When Ge–Si oxidation by HO2⁻(aq) in SiGe modeled as the Ge(SiH3)2(OH)-SiH3 cluster (3 further explicit waters, etchant at 1 mol/L, multistep oxidation) is calculated with LC-ωPBE-D3(BJ)/SMD//B3LYP-D4 (remark: this method missed its lab check), the Gibbs energy of the product complex relative to the separated reactants (25 °C) is -434.3 kJ/mol.

We ran DLPNO-CCSD(T)/CBS//B3LYP-D4 plus ωB97M-V/SMD solvation on Ge–Si bond cleavage in Ge(SiH3)(OH)2-SiH3 (a cluster model of SiGe) by F⁻ in aqueous solution (no further explicit waters, etchant at 1 mol/L, associative path) (remark: this method missed its lab check; with so few waters the separated reactants lie too high, so the etchant seems too reactive) and found that its Gibbs energy of the product complex relative to the separated reactants (25 °C) is -38.9 kJ/mol.

We ran ωB97M-V/C-PCM//B3LYP-D4 on the aqueous cleavage of the Si-B bond of Si(OH)3-BH3⁻ (a cluster model of boron-doped silicon) by water (3 further explicit waters, in pure water, direct path with no adduct) (remark: this method missed its lab check) and found that its Gibbs energy of the product complex relative to the separated reactants (25 °C) is -93.2 kJ/mol.

When B-O bond breaking by aqueous H2SO4 etchant in a B(OH)2-OSi(OH)3 cluster model of BSG (borosilicate glass) (3 further explicit waters, etchant at 1 mol/L, its parts already together, associative path) is calculated with LC-ωPBE-D3(BJ)/SMD//B3LYP-D4 (remark: this method missed its lab check), the Gibbs energy of the product complex relative to the separated reactants (25 °C) is 41.4 kJ/mol.

We ran LC-ωPBE-D3(BJ)/SMD//B3LYP-D4 on the aqueous cleavage of the Sn-O bond of Sn(OH)3-OIn(OH)2(H2O) (a cluster model of an oxide of In, Ga, Zn or Sn, such as IGZO or ITO) by H3PO4 (3 further explicit waters, etchant at 1 mol/L, a path on which the metal first binds the new group) (remark: this method missed its lab check; includes the metal's uptake of water; the metal may hold too few waters; forms with a further bridge, which can be much lower, were left out) and found that its Gibbs energy of the product complex relative to the separated reactants (25 °C) is -93.5 kJ/mol.

When Ge–Si bond cleavage in Ge(SiH3)(OH)2-SiH3 (a cluster model of SiGe) by aqueous F⁻ in the presence of NH4⁺ (3 further explicit waters, etchant at 1 mol/L, its parts already together, associative path) is calculated with ωB97M-V/C-PCM//B3LYP-D4 (remark: this method missed its lab check), the Gibbs energy of the product complex relative to the separated reactants (25 °C) is -7.1 kJ/mol.

We ran ωB97M-V/SMD//B3LYP-D4 on Si–O bond cleavage in Si(OSiH3)2(OH)-OSiH3 (a cluster model of SiO2) by H3PO4 together with H3O⁺ in aqueous solution (3 further explicit waters, etchant at 1 mol/L, its parts already together, associative path) (remark: this method missed its lab check) and found that its Gibbs energy of the product complex relative to the separated reactants (25 °C) is 33.0 kJ/mol.

When the aqueous cleavage of the Si-P bond of SiH2(OH)-PH2 (a cluster model of phosphorus-doped silicon) by OH⁻ (3 further explicit waters, etchant at 1 mol/L, associative path) is calculated with ωB97M-V/SMD//B3LYP-D4 (remark: this method missed its lab check), the Gibbs energy of the product complex relative to the separated reactants (25 °C) is -78.4 kJ/mol.

When the reaction GeHF2-GeH3 + HF2⁻ (Ge-Ge cleavage, aqueous, Ge cluster model) (3 further explicit waters, etchant at 1 mol/L, associative path) is calculated with ωB97M-V/C-PCM//B3LYP-D4 (remark: this method missed its lab check), the Gibbs energy of the product complex relative to the separated reactants (25 °C) is -16.1 kJ/mol.

We ran ωB97M-V/C-PCM//B3LYP-D4 on H2O2-mediated Si–O bond scission in the SiO2 model cluster Si(OH)2F-OSi(OH)3 in water without cleavage of the etchant's O–O bond (3 further explicit waters, etchant at 1 mol/L, associative path) (remark: this method missed its lab check) and found that its Gibbs energy of the product complex relative to the separated reactants (25 °C) is 45.7 kJ/mol.

We ran DLPNO-CCSD(T)/CBS//B3LYP-D4 plus ωB97M-V/SMD solvation on Ge–Si bond cleavage in GeH(OH)2-SiH3 (a cluster model of SiGe) by F⁻ in aqueous solution (3 further explicit waters, etchant at 1 mol/L, associative path) (remark: this method missed its lab check) and found that its Gibbs energy of the product complex relative to the separated reactants (25 °C) is 13.8 kJ/mol.

We ran ωB97M-V/SMD//B3LYP-D4 on Si-N bond breaking by OH⁻ (aqueous, SiO_xN_y cluster model Si(OSiH3)2(NH2)-NHSiH3) (3 further explicit waters, etchant at 1 mol/L, associative path) (remark: this method missed its lab check) and found that its Gibbs energy of the product complex relative to the separated reactants (25 °C) is -18.1 kJ/mol.

We ran ωB97M-V/SMD//B3LYP-D4 on the aqueous cleavage of the Ti-N bond of Ti(OOH)(OH)2-NHTi(OH)3 (a cluster model of titanium nitride in peroxide) by HF2⁻ (3 further explicit waters, etchant at 1 mol/L, a path on which the metal first binds the new group) (remark: this method missed its lab check; includes the metal's uptake of water; the metal may hold too few waters; forms with a further bridge, which can be much lower, were left out) and found that its Gibbs energy of the product complex relative to the separated reactants (25 °C) is -83.6 kJ/mol.

When the aqueous cleavage of the Si-N bond of Si(OSi(OH)3)(OH)2-NHSiH3 (a cluster model of nitride with silica on it) by HF2⁻ (3 further explicit waters, etchant at 1 mol/L, associative path) is calculated with PBE0-D3(BJ)/SMD//B3LYP-D4 (remark: this method missed its lab check), the Gibbs energy of the product complex relative to the separated reactants (25 °C) is -45.9 kJ/mol.

When the aqueous cleavage of the Si-N bond of SiF3-N(SiH3)2 (a cluster model of silicon nitride) by water (helped by NH3) (3 further explicit waters, etchant at 1 mol/L, associative path) is calculated with ωB97M-V/C-PCM//B3LYP-D4 (remark: this method missed its lab check), the Gibbs energy of the product complex relative to the separated reactants (25 °C) is -61.2 kJ/mol.

When HF-mediated Si–Ge bond scission in the SiGe model cluster SiF3-GeH3 in water (3 further explicit waters, etchant at 1 mol/L, associative path) is calculated with DLPNO-CCSD(T)/CBS//B3LYP-D4 plus ωB97M-V/SMD solvation (remark: this method missed its lab check), the Gibbs energy of the product complex relative to the separated reactants (25 °C) is -77.3 kJ/mol.

When Si–Ge bond cleavage in Si(OH)3-GeH3 (a cluster model of SiGe) by F⁻ in aqueous solution (3 further explicit waters, etchant at 1 mol/L, associative path) is calculated with PBE0-D3(BJ)/SMD//B3LYP-D4 (remark: this method missed its lab check), the Gibbs energy of the product complex relative to the separated reactants (25 °C) is -55.4 kJ/mol.

We ran DLPNO-CCSD(T)/CBS//B3LYP-D4 plus ωB97M-V/SMD solvation on the breaking of the silicon-silicon bond in Si(OH)3-SiH3 (a molecular model of silicon) by the F⁻ ion in water (2 further explicit waters, etchant at 1 mol/L, associative path) (remark: this method missed its lab check) and found that its Gibbs energy of the product complex relative to the separated reactants (25 °C) is -93.0 kJ/mol.

When the aqueous cleavage of the Si-N bond of Si(NHSiH3)3-NH2 (a cluster model of silicon nitride) by HF with H3PO4 (3 further explicit waters, etchant at 1 mol/L, its parts already together, associative path) is calculated with LC-ωPBE-D3(BJ)/SMD//B3LYP-D4 (remark: this method missed its lab check), the Gibbs energy of the product complex relative to the separated reactants (25 °C) is -78.1 kJ/mol.

We ran LC-ωPBE-D3(BJ)/SMD//B3LYP-D4 on Al–O bond cleavage in AlF2(H2O)-OAl(OH)2(H2O) (a cluster model of Al2O3) by HF2⁻ in aqueous solution (3 further explicit waters, etchant at 1 mol/L, a path on which the metal first binds the new group) (remark: this method missed its lab check; includes the metal's uptake of water; the metal may hold too few waters; forms with a further bridge, which can be much lower, were left out) and found that its Gibbs energy of the product complex relative to the separated reactants (25 °C) is -41.8 kJ/mol.

When the aqueous cleavage of the Si-C bond of SiF3-CH3 (a cluster model of a low-k organosilicate) by HF2⁻ (3 further explicit waters, etchant at 1 mol/L, associative path) is calculated with ωB97M-V/C-PCM//B3LYP-D4 (remark: this method missed its lab check), the Gibbs energy of the product complex relative to the separated reactants (25 °C) is -99.9 kJ/mol.

When Al silicate Al-O bond cleavage by NH3 (Al(OH)2(H2O)-OSi(OH)3 cluster, water as solvent) (3 further explicit waters, etchant at 1 mol/L, a path on which the metal first binds the new group) is calculated with PBE0-D3(BJ)/SMD//B3LYP-D4 (remark: this method missed its lab check; includes the metal's uptake of water; the metal may hold too few waters; forms with a further bridge, which can be much lower, were left out), the Gibbs energy of the product complex relative to the separated reactants (25 °C) is -4.6 kJ/mol.

We ran ωB97M-V/C-PCM//B3LYP-D4 on the reaction SiH(SiH3)(OH)-SiH3 + HF2⁻ (Si-Si cleavage, aqueous, Si cluster model) (3 further explicit waters, etchant at 1 mol/L, associative path) (remark: this method missed its lab check) and found that its Gibbs energy of the product complex relative to the separated reactants (25 °C) is -103.8 kJ/mol.

When the aqueous cleavage of the Si-C bond of Si(NH2)3-CH2SiH3 (a cluster model of SiCN) by HF (3 further explicit waters, etchant at 1 mol/L, associative path) is calculated with ωB97M-V/SMD//B3LYP-D4 (remark: this method missed its lab check), the Gibbs energy of the product complex relative to the separated reactants (25 °C) is -130.1 kJ/mol.

We ran ωB97M-V/SMD//B3LYP-D4 on the aqueous cleavage of the Si-Si bond of Si(OSiH3)2(SiH3)-SiH3 (a cluster model of silicon under its native oxide) by HF2⁻ (3 further explicit waters, etchant at 1 mol/L, associative path) (remark: this method missed its lab check) and found that its Gibbs energy of the product complex relative to the separated reactants (25 °C) is -125.5 kJ/mol.

When Si–Si bond cleavage by aqueous F⁻ at the (100)-like Si(OH)2-Si edge site of the H-terminated Si10 cage cluster (3 further explicit waters, etchant at 1 mol/L, associative path) is calculated with PBE0-D3(BJ)/SMD//B3LYP-D4 (remark: this method missed its lab check), the Gibbs energy of the product complex relative to the separated reactants (25 °C) is -39.6 kJ/mol.

We ran ωB97M-V/C-PCM//B3LYP-D4 on the aqueous cleavage of the Si-H bond of Si(SiH3)(PH2)(OH)-H (a cluster model of silicon with phosphorus) by OH⁻ (3 further explicit waters, etchant at 1 mol/L, associative path) (remark: this method missed its lab check) and found that its Gibbs energy of the product complex relative to the separated reactants (25 °C) is -95.6 kJ/mol.

We ran r²SCAN-D4/SMD//B3LYP-D4 on the acid-hydrolytic rupture of the Si–N linkage of Si(NH2)2(OH)-NHSiH3 (a molecular model of silicon nitride) by H3O⁺ in aqueous media (no further explicit waters, etchant at 1 mol/L, associative path) (remark: this method missed its lab check; with so few waters the separated reactants lie too high, so the etchant seems too reactive) and found that its Gibbs energy of the product complex relative to the separated reactants (25 °C) is -121.0 kJ/mol.

We ran PBE0-D3(BJ)/SMD//B3LYP-D4 on the aqueous cleavage of the Si-Si bond of Si(OH)F-Si on an edge of a ten-atom cage cut from silicon and capped with H, as on a (100) face (a cluster model of silicon) by HF2⁻ (3 further explicit waters, etchant at 1 mol/L, associative path) (remark: this method missed its lab check) and found that its Gibbs energy of the product complex relative to the separated reactants (25 °C) is -71.6 kJ/mol.

We ran r²SCAN-D4/SMD//B3LYP-D4 on HCl-mediated In–P bond scission in the InP model cluster InCl2(H2O)-PH2 in water (3 further explicit waters, etchant at 1 mol/L, its parts already together, a path on which the metal first binds the new group) (remark: this method missed its lab check; includes the metal's uptake of water; the metal may hold too few waters) and found that its Gibbs energy of the product complex relative to the separated reactants (25 °C) is -24.6 kJ/mol.

We ran LC-ωPBE-D3(BJ)/SMD//B3LYP-D4 on Si–O bond cleavage in Si(OSiH3)(OH)F-OSiH3 (a cluster model of SiO2) by HF together with H3O⁺ in aqueous solution (3 further explicit waters, etchant at 1 mol/L, its parts already together, associative path) (remark: this method missed its lab check) and found that its Gibbs energy of the product complex relative to the separated reactants (25 °C) is 30.2 kJ/mol.

When Si–O bond cleavage in Si(OH)F2-OSi(OH)3 (a cluster model of SiO2) by HF together with H3O⁺ in aqueous solution (3 further explicit waters, etchant at 1 mol/L, its parts already together, associative path) is calculated with PBE0-D3(BJ)/SMD//B3LYP-D4 (remark: this method missed its lab check), the Gibbs energy of the product complex relative to the separated reactants (25 °C) is 27.3 kJ/mol.